First-principles data

formula  case  method  remark  result
Si-O bond-breaking step in wet etching of SiO2 (modeled by the Si(OH)3-OSiH3 cluster) by liquid water  6 additional explicit water molecules, pure water, associative pathway, not the lowest one found  PBE0-D3(BJ)/SMD//B3LYP-D4  this method missed its lab check  Gibbs energy barrier at 25 °C (largest rise from the reactants or any minimum reached first) 73.0 kJ/mol
hexagonal gallium nitride  Na-for-Ga substitution (Na_Ga), net magnetization 3 μB (q = +1), 2 μB (q = 0)  DD-r2SCAN  the spin is unsure; such values missed their lab check  vertical emission energy if radiative (electron capture at charge +1) 2.43 eV; vertical photoionization energy (electron release from charge 0) 3.46 eV; vertical emission energy if radiative (hole capture at charge 0) 0.23 eV; vertical photoionization energy (hole release from charge +1) 1.26 eV
α-quartz silica  S-for-O substitution adjacent to a F-for-O substitution (S_O–F_O), in the q = -1 charge state  DFT (r2SCAN)  such values missed their lab check; the frozen core may make Si's shifts 10 to 20% too large  initial-state Si 2p binding-energy shift from the perfect crystal (one atom 0.4 Å from the defect's centre) -1.25 eV; initial-state Si 2p binding-energy shift from the perfect crystal (one atom 2.1 Å from the defect's centre) -1.36 eV; initial-state Si 2p binding-energy shift from the perfect crystal (one atom 3.2 Å from the defect's centre) -0.99 eV; initial-state Si 2p binding-energy shift from the perfect crystal (one atom 3.6 Å from the defect's centre) -1.15 eV; initial-state Si 2p binding-energy shift from the perfect crystal (one atom 4.0 Å from the defect's centre) -0.69 eV; initial-state Si 2p binding-energy shift from the perfect crystal (one atom 4.5 Å from the defect's centre) -0.57 eV
rutile (titanium dioxide)  Ti monovacancy (V_Ti), charge -4, atom: O with 2 Ti at 1.82 Å, 2.1 Å from the defect  DFT (r2SCAN)  -  Bader charge of O (ground state) -1.00 e; change in the Bader charge of O (from the perfect crystal) 0.17 e
clean Mo(110) surface  reaction MoOCl4 → MoOCl3* + Cl* at a full inhibitor layer of 3-hexyne (bound by hexyne → C6H9* + ½ H2; 3.3 per nm²), lateral cell area 1.54 nm², under 10 Pa of gas  transition-state theory on optB88-vdW//r2SCAN+rVV10  not checked against measurements; a product has no bond to the surface, and might desorb; the adsorbed precursor is ionized, so this holds only at about one per cell; the product can fall back, so it assumes a further step that takes 1 s; with estimated vibrations  log10 of the net rate per site in s⁻¹, ignoring competing reactions (250 °C) 4.1; log10 of the net rate per site in s⁻¹, ignoring competing reactions (400 °C) 0.7; log10 of the net rate per site in s⁻¹, ignoring competing reactions (550 °C) -1.9
Al2O3 (amorphous, surface OH: 7.2 nm⁻²)  band of the antisymmetric deformation of CH3 bonded to Si (6 modes per cell) at the reacting site after the step O-H* + SiMe3(NMe2) → O-SiMe3* + HNMe2, simulation cell of 1.1 nm²  r2SCAN+rVV10  such values missed their lab check in r2SCAN+rVV10; one small patch, and a learned potential made the glass; the product may have lower forms  harmonic wavenumber (intensity-weighted mean) 1451 cm-1; harmonic wavenumber with D in place of H 1046 cm-1
Al-doped wurtzite Zn0.67Mg0.33O with Al on 8.33% of cation sites and charge-compensating vacancies on 4.17% of cation sites  zero external stress, random alloy modelled by one Zn26Mg16Al4O48 SQS, no domain walls  hybrid DFT (HSE06)  the same calculation in r2SCAN+rVV10 missed its lab check  piezoelectric constant d33 17.9 pm/V; piezoelectric constant d31 -7.3 pm/V; piezoelectric constant d15 -8.9 pm/V; piezoelectric constant d33,f of a clamped film (along c) 9.48 pm/V
amorphous HfO2 with 6.7 OH per nm²  reaction HfCl4 → HfCl3* + Cl* at a full inhibitor layer of HCOOH (bound by HCOOH + OH* → CHO2* + H2O; 6.7 per nm²), less one molecule per cell,, 1.19 nm² cell, gas at 10 Pa  transition-state theory on rev-vdW-DF2//r2SCAN+rVV10  not checked against measurements; from a constrained structure, not a true saddle; one patch of a glass that a learned potential made; other bonds change too; with estimated vibrations  log10 of the reverse rate constant in s⁻¹ (250 °C) -0.7
N-N bond scission in adsorbed N2 to give 2 N* on Ir(111)  -  harmonic transition-state theory on rev-vdW-DF2  this method missed its lab check on barriers  log10 of the forward rate constant in s⁻¹ (200 °C) -13.2; log10 of the forward rate constant in s⁻¹ (300 °C) -8.8; log10 of the forward rate constant in s⁻¹ (400 °C) -5.7; log10 of the backward rate constant in s⁻¹ (300 °C, per site at unit coverages) -8.5; log10 of the reaction probability per collision from the gas (300 °C) -19.4
the reaction Ru(cod)(CO)2* → Ru(cod)(CO)* + CO* on Ru(0001)  cod: 1,5-cyclooctadiene  harmonic transition-state theory on RPBE//rev-vdW-DF2  -  log10 of the forward rate constant in s⁻¹ (200 °C) 11.7; log10 of the forward rate constant in s⁻¹ (300 °C) 12.2; log10 of the forward rate constant in s⁻¹ (400 °C) 12.5; log10 of the backward rate constant in s⁻¹ (300 °C, per site at unit coverages) 6.5
the gas-phase reaction ReBr4 → ReBr3 + Br  -  a collision-limit estimate on ωB97M(2)//PBE0-D3(BJ)  not checked against measurements; a ground state's spin is unsure  log10 of an upper bound on the high-pressure rate constant in s⁻¹ (200 °C) -12.2; log10 of an upper bound on the high-pressure rate constant in s⁻¹ (300 °C) -7.1; log10 of an upper bound on the high-pressure rate constant in s⁻¹ (400 °C) -3.5
wurtzite GaN alloyed with La at 4.17% of the cation sites  fully relaxed, single Ga46La2N48 SQS  hybrid DFT (HSE06)  not checked against measurements  lattice constant a 3.218 Å; lattice constant c 5.222 Å